At the PBEsol level, Rb3TlTa2S2Br10 in #25 (remark: doubtful: the cell and its end members may not have kept one structure) shows a formation energy referenced to the I4mm phases of Tl2TaSBr5 and Rb2TaSBr5 of 1.225 meV per atom. According to r2SCAN, RbTlTaSBr5 in Imm2 has a formation energy referenced to the I4mm phases of Tl2TaSBr5 and Rb2TaSBr5 of 1.028 meV per atom.